* CoNi₂ [P-3m1, No. 164], +2.25% shear strain between [1-100] and [0001]: r²SCAN+rVV10 electronic density of states near the Fermi level (within about 0.2 eV) 1.010 states/eV per atom, ⟨v_F⟩ 3.582 10⁵ m/s, DOS spin polarization near E_F -72.77 %, largest local spin magnetic moment μ_spin 1.918 Bohr magnetons
* Al₃PAs₂ [P3m1, No. 156], on the lattice of Ga3PAs2: r²SCANh calculated E_g^dir 3.308 eV
* LaOCl [P4/nmm, No. 129]: PBE+D3(BJ) average electron effective mass 0.76 m0
* MgZnO2 [Pmn21], -1% biaxial strain in the (001) plane: PBEsol longest Zn bond length in the first coordination shell 1.987 Å, ε_zz (z normal to the (001) plane) 1.053 %